LAK on r2SCAN geometries predicts that the nearest metal to an H on metal at an O vacancy holding two H (charge 0) in In-Ga-O in the amorphous phase (In:Ga at. ratio 3:1) (remark: such values missed their lab check, which had only other elements; a learned potential made the glass) has an absolute value of C_Q(¹¹⁵In), averaged over 7 In-occupied sites of 182 MHz, a ¹¹⁵In C_Q magnitude (min. of 7 In sites) of 76 MHz, a largest absolute ¹¹⁵In quadrupole coupling constant C_Q among 7 sites where the atom is In of 241 MHz and a SD (1σ) of abs(C_Q) for ¹¹⁵In over 7 In sites of 57 MHz. LAK on r2SCAN geometries gives the metal atom (of those within 4 Å) whose 1s level changes most at interstitial H (charge +1) in a-InGaZnO (In:Ga:Zn = 2:3:1) (remark: such values missed their lab check, which had only other elements; a learned potential made the glass; some sites aren't minima in HSE06; some sites include a lasting rearrangement of the glass) an absolute value of C_Q(¹¹⁵In), averaged over 12 In-occupied sites of 217 MHz, a ¹¹⁵In C_Q magnitude (min. of 12 In sites) of 83 MHz, a largest absolute ¹¹⁵In quadrupole coupling constant C_Q among 12 sites where the atom is In of 492 MHz, a SD (1σ) of abs(C_Q) for ¹¹⁵In over 12 In sites of 115 MHz, a mean absolute nuclear quadrupole coupling constant C_Q of indium-115 across the 3 sites with 5 bonded oxygen neighbours of 357 MHz and a mean absolute nuclear quadrupole coupling constant C_Q of indium-115 across the 8 sites with 6 bonded oxygen neighbours of 164 MHz. LAK on r2SCAN geometries predicts that the metal atom (of those within 4 Å) whose 1s level changes most at interstitial H (charge +1) in a-InGaZnO (In:Ga:Zn = 2:1:2) (remark: such values missed their lab check, which had only other elements; a learned potential made the glass; some sites include a lasting rearrangement of the glass) has an absolute value of C_Q(¹¹⁵In), averaged over 12 In-occupied sites of 224 MHz, a ¹¹⁵In C_Q magnitude (min. of 12 In sites) of 133 MHz, a largest absolute ¹¹⁵In quadrupole coupling constant C_Q among 12 sites where the atom is In of 375 MHz, a SD (1σ) of abs(C_Q) for ¹¹⁵In over 12 In sites of 78 MHz, a mean absolute nuclear quadrupole coupling constant C_Q of indium-115 across the 6 sites with 5 bonded oxygen neighbours of 260 MHz and a mean absolute nuclear quadrupole coupling constant C_Q of indium-115 across the 5 sites with 6 bonded oxygen neighbours of 181 MHz. LAK on r2SCAN geometries predicts that a metal with a share of the trapped electrons at an O vacancy (charge 0) in In-Ga-O in the amorphous phase (In:Ga at. ratio 1:2) (remark: such values missed their lab check, which had only other elements; a learned potential made the glass; some sites may ionize in a larger cell; some sites include a lasting rearrangement of the glass) has an absolute value of C_Q(¹¹⁵In), averaged over 25 In-occupied sites of 304 MHz, a ¹¹⁵In C_Q magnitude (min. of 25 In sites) of 113 MHz, a largest absolute ¹¹⁵In quadrupole coupling constant C_Q among 25 sites where the atom is In of 493 MHz, a SD (1σ) of abs(C_Q) for ¹¹⁵In over 25 In sites of 98 MHz, a mean absolute nuclear quadrupole coupling constant C_Q of indium-115 across the 5 sites with 3 bonded oxygen neighbours of 368 MHz and a mean absolute nuclear quadrupole coupling constant C_Q of indium-115 across the 14 sites with 4 bonded oxygen neighbours of 277 MHz.